{"formula": "diamond cubic elemental silicon", "case": "substitutional tin atom next to nitrogen at an interstitial site (Sn_Si–N_i), charge 0, spin 1/2, about Cs symmetry, nucleus: Si with 4 Si at 2.33 to 2.36 Å, 3.75 Å from the atom with the most spin, mean of 2 alike", "xc": "r²SCAN on HSE06 geometries", "remark": "sensitive to the k-mesh; the isotropic part lacks core polarization", "²⁹Si isotropic hyperfine coupling constant [MHz]": -22.9, "anisotropic ²⁹Si hyperfine constant b (A∥ = a + 2b) [MHz]": -3.18}